When the Al-C pair (AlSi–CN) in β-trisilicon tetranitride in P63/m, no. 176 (charge +1, spin 1/2, on the N site with 3 Si at a mean 1.73 Å, about C1 symmetry, nucleus: Si with 4 N at 1.70 to 1.90 Å, 2.72 Å from the atom with the most spin) is calculated with PBEsol on HSE06 geometries (remark: the isotropic part lacks core polarization), the ²⁹Si isotropic hyperfine coupling constant is -14.9 MHz and the anisotropic ²⁹Si hyperfine constant b (A∥ = a + 2b) is -1.92 MHz.
We ran r²SCAN on HSE06 geometries on the P-H pair (P_C–H_i) in 4H-carborundum (4H polytype, charge +1, spin 1/2, on the hexagonal site of C, about Cs symmetry, nucleus: Si with 3 C at 1.85 to 1.86 Å and 1 P at 2.18 Å, 3.88 Å from the atom with the most spin) (remark: this charge is never the stable one; the isotropic part lacks core polarization) and found that its ²⁹Si isotropic hyperfine coupling constant is -82.2 MHz and its anisotropic ²⁹Si hyperfine constant b (A∥ = a + 2b) is -16.9 MHz.
We ran HSE06 on C on Si's site next to a vacancy of Si in zinc-blende SiGe in F-43m (an ordered alloy, charge +1, spin 1/2, about Cs symmetry, nucleus: Si with 4 Ge at 2.39 to 2.44 Å, 5.63 Å from the atom with the most spin) (remark: sensitive to the k-mesh; the isotropic part lacks core polarization) and found that its ²⁹Si isotropic hyperfine coupling constant is -15.2 MHz and its anisotropic ²⁹Si hyperfine constant b (A∥ = a + 2b) is -2.66 MHz.
We ran HSE06 on the C-vacancy pair (CN–VO) in sinoite (disilicon dinitride oxide) (charge 0, spin 1/2, about C1 symmetry, nucleus: Si with 1 O at 1.63 Å, 2 N at 1.72 to 1.73 Å and 1 C at 1.81 Å, 1.81 Å from the atom with the most spin) (remark: the isotropic part lacks core polarization) and found that its ²⁹Si isotropic hyperfine coupling constant is 35.2 MHz and its anisotropic ²⁹Si hyperfine constant b (A∥ = a + 2b) is -1.23 MHz.
We ran HSE06 on a Nb interstitial defect (Nb_i) in diamond cubic elemental silicon in Fd-3m, no. 227 (charge +2, spin 3/2, about Td symmetry, nucleus: Si with 4 Si at 2.35 to 2.36 Å, 6.1 Å from the atom with the most spin, mean of 24 alike) (remark: sensitive to the k-mesh; the isotropic part lacks core polarization) and found that its ²⁹Si isotropic hyperfine coupling constant is -1.48 MHz and its anisotropic ²⁹Si hyperfine constant b (A∥ = a + 2b) is -0.27 MHz.
We ran HSE06 on an Ag-on-Si substitution (AgSi) in α-quartz silicon dioxide (charge -2, spin 1/2, about C2 symmetry, nucleus: Si with 4 O at 1.55 to 1.66 Å, 3.34 Å from the atom with the most spin, mean of 2 alike) (remark: the isotropic part lacks core polarization) and found that its ²⁹Si isotropic hyperfine coupling constant is -3.27 MHz and its anisotropic ²⁹Si hyperfine constant b (A∥ = a + 2b) is -1.03 MHz.